Calculated properties

Crystal & Symmetry & Theory & Remark & ΔE$_{mix}$ vs. I4/mmm NbNi$_2$ and I4/mmm VNi$_2$ [meV/atom] \\
\hline
Nb3VNi8 & Immm & PET-OMat-S (machine-learned potential) & doubtful: the cell and its end members may not have kept one structure & 12.37 \\